compound; symmetry; method; result
Mo2N; R-3m; DFT-r2SCAN; "single-crystal elastic constant C11 466 GPa; single-crystal elastic constant C12 278 GPa; single-crystal elastic constant C13 224 GPa; single-crystal elastic constant C33 547 GPa; single-crystal elastic constant C44 95.2 GPa; single-crystal elastic constant C14 -41.6 GPa"
cubic RbBH4; F-43m, cubic; DFT-HSE06; "calculated minimum direct band gap 7.45 eV; calculated electronic band gap Eg with SOC included 7.34 eV"
HfNi5; P6/mmm, hexagonal; DFT-r2SCAN; "density of states at the Fermi energy including spin-orbit interaction 0.80 per eV per atom; atomisation energy per atom including spin-orbit effects 5.07 eV/atom"
YAgGa; C2/m, monoclinic; DFT-r2SCAN; "ε′(633 nm) -4.2; optical dielectric constant (imaginary part, 633 nm) 13"
Nb2AuB2; Cmmm, orthorhombic; DFT-r2SCAN; "imaginary part of the interband dielectric function at 3 eV 14; imaginary part of the interband dielectric function at 5 eV 11"
RbTlThBr6; P-31c, trigonal; r²SCAN + spin-orbit coupling; "spin-orbit-induced spin splitting in the valence band 0.00 meV; linear spin-splitting coefficient for holes 0.00 eV Å; energy separation of the spin-split conduction bands 0.00 meV; CB spin-splitting coefficient α 0.00 eV Å"
Hf4GaGe7; I-4m2; DFT-r2SCAN; enthalpy of formation -0.50 eV/atom
BaTi4(PO4)6; R-3, rhombohedral; DFT-r2SCAN; bulk modulus of elasticity 64.5 GPa
LaPtGa3; I-4m2, tetragonal; DFT-r2SCAN; "R(450 nm) 53 %; R(550 nm) 54 %; R(633 nm) 51 %; R(650 nm) 52 %"
Zr2Ru3Sb2; R3m, rhombohedral; r²SCAN + spin-orbit coupling; "VB split-off energy 0.11 eV; spin-orbit-induced spin splitting in the valence band 0.00 meV; linear spin-splitting coefficient for holes 0.05 eV Å; energy separation of the spin-split conduction bands 17 meV"
TlLaP2Se6; P21/c; r²SCAN+rVV10; "effective electron mass at 5° to the a direction 1.1 m_e; conduction-band effective mass along b 2.0 m_e; electron effective mass me* at 5° from the (001) normal 5.5 m_e"
NaLi2TlF6; R3, rhombohedral; DFT-r2SCAN; average volume per atom 11.7 A^3/atom